1. tetragonal Bi2O4Sr (I4/mmm): r2SCAN compression modulus 38 GPa
2. Lu8Hf6O23 (P1), no spin: r2SCAN computed VBM–CBM gap 1.54 eV
3. monoclinic Ni24O30VZn5 (C2/m): r2SCAN+U V/N 9.3 Å3/atom
4. orthorhombic InMg2SbTe2 (Cmc2_1): HSE06 computed smallest direct band-gap energy Eg,dir 1.65 eV, ρ 4.35 g/cm3
5. orthorhombic GaNTa3 (Cmcm): r2SCAN elongation of the equilibrium crystal shape 1.29, flatness of the Wulff polyhedron 1.05, dominant facet family's share of the equilibrium crystal shape (ECS) area 62 %, weighted surface energy γ̄ (Wulff shape) 2.00 J m⁻², energy of formation for a particle 5 nanometres in size -0.474 eV/atom, particle sphericity from the Wulff construction 0.87
6. Hf5Ir3B (P63/mcm): PBEsol compression modulus 189 GPa
7. monoclinic Ga2Ge2O7 (P2_1/c): r2SCAN compression modulus 118 GPa
8. Ta3Ge (I-4), face: (0 0 1): r2SCAN proportion of the equilibrium crystal habit covered by {001} faces 2 %
9. monoclinic Ba3O6Si (C2/c): r2SCAN computed VBM–CBM gap 4.50 eV
10. cubic CoGa (P2_13): PBEsol (remark: the magnetic order is undecided) magnetization M 0.17 μ_B/atom
11. triclinic O15SrV6 (P1): r2SCAN+U ρ 3.92 g/cm3, energy relative to competing phases 1 meV atom⁻¹
12. monoclinic Al2Cu7O10 (C2/m): r2SCANh V/N 10.2 Å3/atom
13. Fe3Ga2 (C2/m), (010) surface, slab: large: RPBE O adsorption energy (RPBE) -0.47 eV
14. rhombohedral B6Nb2Ti (R-3m): r2SCAN ρ 6.12 g/cm3, energy relative to competing phases -3 meV atom⁻¹, E_coh 6.97 eV/atom, DOS(EF) 0.24 per eV per atom
15. tetragonal InNbO3 (P4mm): r2SCAN+rVV10 computed VBM–CBM gap 0.00 eV
16. monoclinic GdO4Rb2Sc (Pc): r2SCAN formation enthalpy -2.82 eV/atom